Calculated properties

Task: estimate the GGA-PBEsol result for monoclinic Cd5S2Te8Zn5 in Cm (-1% biaxial strain parallel to (100)) (remark: doubtful: the gap is so narrow that the bands may be inverted).
Answer: hole eff. mass (directional harmonic avg.) 0.159 m_e

Q: What does r2SCAN+D3(BJ) give for orthorhombic BrF3 in Cmc21 (uniaxial strain ∥ [001]: +2%)?
A: The hole eff. mass (directional harmonic avg.) is 1.850 m_e, the strain energy Es is 0.374 meV/atom and the axial stress under uniaxial loading (tensile positive) is 0.482 GPa.